First-principles data

transition-state theory on optB88-vdW//r²SCAN+rVV10 run on TiN(100) (clean surface), Mo(CO)6 adsorbed on a full inhibitor layer of 3-hexyne (bound by hexyne → C6H9* + ½ H2; 2.8 per nm²), cell footprint 1.78 nm², gas pressure set to 10 Pa (remark: not checked against measurements; its electronic state is in doubt; with estimated vibrations) finished: log₁₀ of the equilibrium fractional surface coverage of the undissociated molecule at 250 °C, reactions excluded = -7.3